DFT results

Task: estimate the HSE06 hybrid DFT result for AgMg₂InSe₄ (No. 121).
Answer: high-frequency dielectric constant 5.36, real part of the refractive index 2.32, birefringence Δn 0.024, below-gap reflectance 0.157 and electronic part of the polarisability (α_el) 30.3 Å³ per formula unit

Q: What does HSE06 hybrid DFT give for Ag₂SiS₃ (No. 36)?
A: The high-frequency dielectric constant is 5.69, the real part of the refractive index is 2.39, the birefringence Δn is 0.060, the below-gap reflectance is 0.167 and the electronic part of the polarisability (α_el) is 18.6 Å³ per formula unit.